[r²SCAN on HSE06 geometries] cassiterite (SnO2), Ag_{Sn}, charge 0, spin 1/2, about C2h symmetry, nucleus: Sn with 6 O at 2.02 to 2.07 Å, 3.74 Å from the atom with the most spin, mean of 2 alike: net spin on the atom (in its Voronoi cell) = 0.001 electrons